DFT results

tetragonal LaIr₂SnP (P4/nmm, No. 129), (1 0 1)-oriented surface, terminated by La over IrP by r²SCAN -> outer atoms move out from slab middle (La) -0.24 Å
Sr2Zn2O2SeS (P3m1), Sr vacancy, site 1b at 1/3 2/3 0.49, in the growth that favours it most by r2SCAN with HSE06 band edges -> formation energy with Fermi level at valence band top (charge +4) 1.21 eV, formation energy with Fermi level at valence band top (charge -1) 4.97 eV, formation energy with Fermi level at valence band top (charge -2) 6.04 eV
hexagonal La₂O₃ (P3̄m1, No. 164), vacancy-H pair (V_La–Hᵢ) by HSE (remark: the host may rearrange around v_La–H_i(0)) -> net spin moment (charge 0) 0 μB
orthorhombic CoMoTeO₆ (P2₁2₁2, No. 18) by HSE -> calculated layer band gap 3.58 eV
4H-SiC (P63mc), Al on Si's site next to Mg on Si's site by HSE (remark: shallow levels aren't counted) -> highest stable charge 0 e, lowest stable charge -3 e
monoclinic Rh₇Bi₄S₄ (C2/m, No. 12), (1 1 0)-oriented surface, terminated by Rh over 2 S by r²SCAN -> work function 4.7 eV
tetragonal Ag₂CdSiTe₄ (I4̄2m, No. 121), Te-on-Cd antisite by r2SCAN+rVV10 with HSE06 band edges -> unpaired electrons (charge +1) 1, unpaired electrons (charge 0) 0.00, unpaired electrons (charge -1) 1, unpaired electrons (charge -2) 0.00
orthorhombic Al₂GeO₅ (Pnnm, No. 58), (1 2 1)-oriented surface, terminated by Al (out of AlO) over 2 O (out of Al₂Ge₂O₇), Al, O, Al₂Ge₂O₅ (out of Al₂Ge₂O₇), O (out of AlO) and O, from the bulk band edges by HSE -> ionization potential 8.4 eV
orthorhombic NaAlI₄ (Pnma, No. 62), (1 0 0)-oriented surface, terminated by 2 I over Na, from the bulk band edges by r2SCAN+rVV10 -> electron affinity 2.5 eV
monoclinic Na₂Zn(OH)₄ (P2₁/c, No. 14), (0 1 0)-oriented surface, terminated by H over O, OH₂, Na and OH, from the bulk band edges by r²SCAN -> ionization potential 5.8 eV
Ca2Zr3O8 (C2/m), Al on Zr's site, site 2a at 0 0 0 by r2SCAN with HSE06 band edges (remark: further charges may be stable) -> transition level above valence band (0/-1) 1.53 eV, transition level below conduction band (0/-1) 3.86 eV
distorted antiperovskite Ca₃AsN, C-on-N substitution by r2SCAN with HSE06 band edges -> emission width at 300 K (hole capture at charge -1) 0.35 eV
LaPtI (P-3m1) by r2SCAN+rVV10 -> layer electron affinity 3.96 eV, layer thickness between outermost nuclei 8.28 Å, layer strain when freed 0.0 %, layer spacing in the crystal 11.64 Å, shortest contact between layers 4.21 Å
pyroxene SrCoGe₂O₆, (1 1 1̄)-oriented surface, terminated by SrO over O, from the bulk band edges by r2SCAN+U -> electron affinity 2.5 eV
Cd2GeAs4 (Pnma), (101) surface, ending in 2 Cd over As by r²SCAN -> surface energy 0.5 J/m²
In2HfF6 (P-3m1), (0001) surface, ending in In over 3 F, from the bulk band edges by HSE -> electron affinity 2.8 eV
orthorhombic Os₂Si₃ (Pbcn, No. 60), B-on-Si substitution, 8d (0.18, 0.06, 0.59), at the defect's most favourable chemical potentials by r2SCAN with HSE06 band edges -> formation energy with Fermi level at valence band top (charge 0) 1.92 eV, formation energy with Fermi level at valence band top (charge -1) 1.92 eV
triclinic Y₄Zr₃O₁₂ (P1̄, No. 2), V_O migration, ion charge: -2, path: the easiest by HSE06 on a learned potential's paths -> migration barrier 0.79 eV
monoclinic Ca₄Ta₂O₉ (P2₁/c, No. 14), Li-on-Ca substitution, 4e site (0.38, 0.02, 0.07) by r2SCAN with HSE06 band edges (remark: further charges may be stable) -> emission width at 300 K (electron capture at charge 0) 0.77 eV
tetragonal RaAu₂F₁₂ (P4̄m2, No. 115) by r2SCAN+rVV10 -> layer thickness between outermost nuclei 7.98 Å, layer strain when freed -6.4 %, layer spacing in the crystal 6.54 Å, shortest contact between layers 2.70 Å
Zn2TeSe (I-42d), F on Te's site, in the growth that favours it most by r2SCAN+rVV10 with HSE06 band edges -> formation energy with Fermi level at valence band top (charge +1) 0.42 eV, formation energy with Fermi level at valence band top (charge 0) 2.39 eV, formation energy with Fermi level at valence band top (charge -1) 3.31 eV, formation energy with Fermi level at valence band top (charge -2) 5.98 eV, formation energy with Fermi level at valence band top (charge -3) 8.74 eV
monoclinic HfZrO₄ (Pc, No. 7), Sc-Ti pair (Sc_Hf–Ti_Hf), compositionally ordered alloy by HSE (remark: the host may rearrange around Sc_Hf–Ti_Hf(+1)) -> transition level above valence band (+1/0) 0.49 eV, transition level below conduction band (+1/0) 5.09 eV
Mg2RuH6 (Fm-3m), (110) surface, ending in half a plane of H over Mg2RuH2, from the bulk band edges by r²SCAN -> electron affinity 2.9 eV
BiGaAl2O6 (C2/c), (001) surface, ending in O over O and Al by r²SCAN -> surface energy 1.0 J/m²